Simulation summary

1. tetragonal PdTaTiHf (P4mm), (110) facet, 9.1 Å film: HSE06 calculated band gap 0.0 eV
2. Ta3B2, slab model of the (101) surface, about 9 Å thick, with Nb for the outermost Ta: PBEsol density of states within about 0.2 eV of the Fermi level 0.489 states/eV per atom